monoclinic BiCo2Se5Y (Cm, #8) was studied in r2SCAN+rVV10, where its energy of formation equals -0.77 eV per atom.
Within r2SCAN+U, orthorhombic CuNdO3 (Imma, #74) is found to have an energy of formation of -2.22 eV per atom.
monoclinic Bi2FeTe5Zn (P2/m, #10) was studied in r2SCAN+rVV10, where its energy of formation equals -0.23 eV per atom.
Within r2SCAN, monoclinic Cr3Te4 is found to have an energy of formation of -0.46 eV per atom.
Within r2SCAN, monoclinic BaCa2Si2Sr (P21/m, #11) is found to have an energy of formation of -0.54 eV per atom.
monoclinic La2Pd2S5 (P21/m, #11) was studied in r2SCAN+rVV10, where its energy of formation equals -1.47 eV per atom.
Within r2SCAN, hexagonal GeK2O9Si3 (P63/m, #176) is found to have an energy of formation of -2.65 eV per atom.
Within r2SCAN+rVV10, mattagamite (cobalt ditelluride) is found to have an energy of formation of -0.19 eV per atom. As measured, it has a formation enthalpy of -19.5 kcal/mol, or -0.282 eV/atom (measured at 603-723 K, corrected to 298 K with estimated heat capacity change, emf cell).
Within r2SCAN, rhombohedral PbSi3Tl5 (R3m, #160) is found to have an energy of formation of 0.32 eV per atom.
Within r2SCAN+rVV10, Mg3BiAs2P (P3m1) is found to have an energy of formation of -0.54 eV per atom.
monoclinic BiCu2V (Pm, #6) was studied in r2SCAN+rVV10, where its energy of formation equals 0.02 eV per atom.
Within r2SCAN+rVV10, orthorhombic CoRu2S6 (Pnnm, #58) is found to have an energy of formation of -0.61 eV per atom.
orthorhombic AlB4BeMn4 (Immm, #71) was studied in r2SCAN, where its energy of formation equals -0.34 eV per atom.
orthorhombic S4Zn2Zr (Pnnm, #58) was studied in r2SCAN+rVV10, where its energy of formation equals -1.29 eV per atom.
Within r2SCAN+rVV10, KMnAs (P4/nmm) is found to have an energy of formation of -0.69 eV per atom.
Within r2SCAN, orthorhombic AlGe2Ni (Pnma, #62) is found to have an energy of formation of 0.03 eV per atom.
Within r2SCAN+rVV10, orthorhombic As5RuSi2Sn (Pca21, #29) is found to have an energy of formation of -0.16 eV per atom.
Within r2SCAN, hexagonal MoSr3Te5 (P63/mcm, #193) is found to have an energy of formation of -1.28 eV per atom.
Within r2SCAN+rVV10, Nb2SiO7 (F222) is found to have an energy of formation of -2.87 eV per atom.
Within r2SCAN+rVV10, triclinic Al2NbTe6V (P-1, #2) is found to have an energy of formation of -0.52 eV per atom.
orthorhombic CuPtTa (Ama2, #40) was studied in r2SCAN, where its energy of formation equals -0.42 eV per atom.
Within r2SCAN, Ba2O(O2) (I41/amd) is found to have an energy of formation of -2.35 eV per atom.
Within r2SCAN, monoclinic Ga2O5Zr (C2/c, #15) is found to have an energy of formation of -2.58 eV per atom.
monoclinic IrNa2O6Sn (P21/c, #14) was studied in r2SCAN, where its energy of formation equals -1.40 eV per atom.
tetragonal MoO5Si (P4/n, #85) was studied in r2SCAN, where its energy of formation equals -2.44 eV per atom.
Within r2SCAN, tetragonal AcS2 (P4/mbm, #127) is found to have an energy of formation of -2.17 eV per atom.
rhombohedral B3PS2 (R3m, #160) was studied in r2SCAN+rVV10, where its energy of formation equals -0.44 eV per atom.
Within r2SCAN, orthorhombic FeNi3Si2 (Pmc21, #26) is found to have an energy of formation of -0.42 eV per atom.
orthorhombic B2O5Si (C2221, #20) was studied in r2SCAN+rVV10, where its energy of formation equals -2.71 eV per atom.
CdHf2O5 (Cc) was studied in r2SCAN, where its energy of formation equals -3.11 eV per atom.
Ba2V2O5 (P4/mmm) was studied in r2SCAN, where its energy of formation equals -2.77 eV per atom.
Within r2SCAN, Be13C5N2 (P-3m1) is found to have an energy of formation of -0.47 eV per atom.